First-principles data

* ordered Cd$_{0.5}$Zn$_{0.5}$Te$_{0.75}$Se$_{0.25}$ in C2: r2SCAN+rVV10 and r2SCAN (remark: signs depend on the cell's orientation) piezoelectric strain coefficient (d34) 1.6 pC/N, piezoelectric strain coefficient (d36) 1.4 pC/N
* La$_{6}$MgGe$_{2}$Se$_{14}$ in P3: r2SCAN+rVV10 and r2SCAN (remark: signs depend on the cell's orientation) piezoelectric strain coefficient (d11) 0.1 pC/N, piezoelectric strain coefficient (d14) 0.6 pC/N, piezoelectric strain coefficient (d15) 5.9 pC/N, piezoelectric strain coefficient (d22) -0.5 pC/N, piezoelectric strain coefficient (d31) 8.6 pC/N, piezoelectric strain coefficient (d33) -15.4 pC/N
* LiMnFeF$_{6}$ in P321: r2SCAN+U and HSE06 (remark: signs depend on the cell's orientation) piezoelectric strain coefficient (d11) 1.5 pC/N, piezoelectric strain coefficient (d14) 6.3 pC/N
* defect zinc-blende Si$_{3}$P$_{4}$: r²SCAN (remark: signs depend on the cell's orientation) piezoelectric strain coefficient (d14) 1.3 pC/N
* AgCuIn$_{2}$S$_{4}$ in I$\bar{4}$: r²SCAN (remark: signs depend on the cell's orientation) piezoelectric strain coefficient (d14) -9.9 pC/N, piezoelectric strain coefficient (d15) 1.0 pC/N, piezoelectric strain coefficient (d31) 0.7 pC/N, piezoelectric strain coefficient (d36) -9.4 pC/N
* MnSiN2 in Pna21: r2SCAN and HSE06 (remark: signs depend on the cell's orientation) piezoelectric strain coefficient (d15) -3.9 pC/N, piezoelectric strain coefficient (d24) -2.3 pC/N, piezoelectric strain coefficient (d31) -1.4 pC/N, piezoelectric strain coefficient (d32) -2.5 pC/N, piezoelectric strain coefficient (d33) 3.2 pC/N
* LaYV$_{2}$O$_{8}$ in I$\bar{4}$m2: r²SCAN (remark: signs depend on the cell's orientation) piezoelectric strain coefficient (d15) 1.7 pC/N, piezoelectric strain coefficient (d31) -0.5 pC/N
* ordered Mg$_{0.5}$Cd$_{0.5}$O in R3m: r²SCAN (remark: signs depend on the cell's orientation) piezoelectric strain coefficient (d15) 15.4 pC/N, piezoelectric strain coefficient (d22) 5.5 pC/N, piezoelectric strain coefficient (d31) 3.9 pC/N, piezoelectric strain coefficient (d33) -6.3 pC/N
* NbSeI in R3m: r2SCAN+rVV10 and HSE06 (remark: signs depend on the cell's orientation) piezoelectric strain coefficient (d15) -1.8 pC/N, piezoelectric strain coefficient (d22) -0.1 pC/N, piezoelectric strain coefficient (d31) 0.2 pC/N, piezoelectric strain coefficient (d33) -1.1 pC/N
* Ge$_{2}$B$_{2}$O$_{5}$ in P1: r²SCAN (remark: signs depend on the cell's orientation) piezoelectric strain coefficient (d31) 1.6 pC/N, piezoelectric strain coefficient (d32) -6.7 pC/N, piezoelectric strain coefficient (d33) 1.3 pC/N, piezoelectric strain coefficient (d34) 5.7 pC/N, piezoelectric strain coefficient (d35) -5.6 pC/N, piezoelectric strain coefficient (d36) -17.8 pC/N
* KLaSiSe$_{4}$ in P2$_{1}$: r2SCAN+rVV10 and r2SCAN (remark: signs depend on the cell's orientation) piezoelectric strain coefficient (d34) -3.3 pC/N, piezoelectric strain coefficient (d36) 3.1 pC/N
* CaLaCrTaO$_{6}$ in Pc: r2SCAN+U and HSE06 (remark: signs depend on the cell's orientation) piezoelectric strain coefficient (d11) 1.7 pC/N, piezoelectric strain coefficient (d12) -0.3 pC/N, piezoelectric strain coefficient (d13) -3.5 pC/N, piezoelectric strain coefficient (d15) 2.2 pC/N, piezoelectric strain coefficient (d24) -0.9 pC/N, piezoelectric strain coefficient (d26) -0.7 pC/N